With PET-OMat-S (machine-learned potential), we obtain for a (100)-oriented surface of Au3Bi in Pmmn (9.3 Å thick layer) a surface energy per unit area of 0.64 J m⁻². Calculations on an atomically thin sheet of 3R-gallium selenide (4-layer-thick film) with PET-OMAD-S+D3(BJ) (machine-learned potential) yield a cleavage energy Ecl of 0.51 J m⁻².